DFT results

Within PBE, Ta3Mo3N4 (space group No. 99) ([110]–[001] shear strain: +6.75%) is found to have a DOS near E_F (about ±0.2 eV) of 0.330 states/eV per atom, a strain energy of 22.33 meV atom⁻¹ and a shear component of the stress tensor of 9.060 GPa.
cubic Laves phase LuAl2 (+1.5% isotropic strain within the (001) plane) was studied in PBEsol, where its DOS near E_F (about ±0.2 eV) equals 0.593 states/eV per atom.
tungsten phosphide (space group No. 187) was studied in WC, where its DOS near E_F (about ±0.2 eV) equals 0.377 states/eV per atom and its average v_F equals 6.888 10⁵ m/s.
Within LDA, palladium (space group No. 225) (uniaxial strain ε = -0.5% along [111]) is found to have a DOS near E_F (about ±0.2 eV) of 2.140 states/eV per atom and an average v_F of 2.986 10⁵ m/s.
NbWTe4 (space group No. 187) (uniaxial strain ε = +0.5% along [1-100]) was studied in PBE, where its DOS near E_F (about ±0.2 eV) equals 0.540 states/eV per atom.
Within PW91, La2Au4GaSb (space group No. 166) (-1.2% isotropic strain within the (10-10) plane) (remark: doubtful) is found to have a DOS near E_F (about ±0.2 eV) of 0.400 states/eV per atom.
Within WC, Cr3Ga (space group No. 223) is found to have a DOS near E_F (about ±0.2 eV) of 0.662 states/eV per atom.
Nb2MoRu3Si3 (space group No. 38) was studied in PBEsol, where its DOS near E_F (about ±0.2 eV) equals 0.721 states/eV per atom.